vacancy-compensated Ga-doped Pca2₁ ZrO2, Ga on 12.5% of cation sites and vacancies on 3.12% of O sites, (111) layer biaxially strained by 0%, one Zr28Ga4O62 quasirandom cell, no configurational averaging by DFT (PBEsol) (remark: not checked against measurements; the polar phase is strongly distorted) => cell parameter a 5.249 Å, unit-cell edge b 5.020 Å, c-axis lattice parameter 5.088 Å
(Zn, Ti) co-doped layered hexagonal AlN with 16.7% Zn and 16.7% Ti on the cation sites, layers held flat, Al32Zn8Ti8N48 SQS supercell, one configuration, coherent with wurtzite (0001) at +3% biaxial strain by DFT-LDA (remark: not checked against measurements) => cell parameter a 3.237 Å, c-axis lattice parameter 4.310 Å
(Li, Si) co-doped layered hexagonal AlN with 4.17% Li and 8.33% Si on the cation sites, layers held flat, zero pressure, one Al42Si4Li2N48 SQS by r2SCAN meta-GGA (remark: not checked against measurements) => cell parameter a 3.285 Å, c-axis lattice parameter 4.125 Å
layered hexagonal (held flat) AlN with Zr on 6.25% of the cation sites and compensating vacancies on 2.08% of the cation sites, clamped to the wurtzite phase's (0001) plane at -3% biaxial strain, one quasi-random Al44Zr3N48 cell by r2SCAN+rVV10 (remark: not checked against measurements) => cell parameter a 3.055 Å, c-axis lattice parameter 4.657 Å